Calculated properties

DFT-PBEsol predicts that a (100) slab of Hg$_{3}$SeTe$_{2}$ in I$\bar{4}$m2 (6.8 Å film) has a CBM depth below vacuum of 4.39 eV. WC gives the (11-20) surface of InSnBr3 in R-3 (7.8 Å film) a CBM depth below vacuum of 3.37 eV. DFT (LDA) predicts that Cd substituting for Hg in a sheet of HgI2 (1 in 8) has a CBM depth below vacuum of 4.55 eV. DFT-HSE06 predicts that a (100) slab of VAlO$_{3}$ in P2$_{1}$/m (14.7 Å film) (remark: not the ground state) has a CBM depth below vacuum of 3.54 eV. DFT-r2SCAN predicts that a (100) surface slab of HgTlCl (about 9 Å thick (on the ordered crystal's own axes), with Br for the outermost Cl) has a CBM depth below vacuum of 3.63 eV. DFT-r2SCAN predicts that a (001) slab of K$_{2}$TiBr$_{4}$I$_{2}$ in C2/m (6.2 Å film) has a CBM depth below vacuum of 4.78 eV. DFT-r2SCAN gives a (001) film of YAgS2 (about 12 Å thick (on the ordered crystal's own axes), with Se for the outermost S) a CBM depth below vacuum of 3.67 eV. HSE12 predicts that a neutral O-site vacancy (site 2 of 3) in a sheet of CuGeO$_{3}$ (30-atom cell) (remark: not the ground state; doubtful) has a CBM depth below vacuum of 4.87 eV. DFT-HSE06 gives a two-dimensional structure of WMo$_{3}$Se$_{4}$Te$_{4}$ (remark: doubtful) a CBM depth below vacuum of 4.05 eV. HSE12 predicts that a (001) surface slab of CsLiPbSe$_{2}$ (about 10 Å thick (on the ordered crystal's own axes), with Rb for the outermost Cs) has a CBM depth below vacuum of 2.11 eV. PBEsol+D3 predicts that a two-dimensional structure of InAlCl$_{6}$ in C2 (3 layers) has a CBM depth below vacuum of 3.89 eV. optPBE-vdW gives a (010) slab of SrAgVTe$_{3}$ in P2$_{1}$/m (8.4 Å film) a CBM depth below vacuum of 4.27 eV. rVV10 gives a (100) slab of Ag$_{2}$Al$_{2}$SSe$_{3}$ in C2 (16.3 Å film) a CBM depth below vacuum of 4.87 eV. DFT-PBEsol predicts that a (110) slab of Cu$_{2}$SnS$_{3}$ in Cmc2$_{1}$ (11.4 Å film) has a CBM depth below vacuum of 4.80 eV. DFT (LDA) gives a two-dimensional structure of Bi$_{5}$SbSe$_{2}$Te$_{7}$ in Cm (2 layers) a CBM depth below vacuum of 4.65 eV. DFT-HSE06 predicts that a (010) slab of HgZn$_{3}$STe$_{3}$ in Amm2 (17.0 Å film) has a CBM depth below vacuum of 4.71 eV.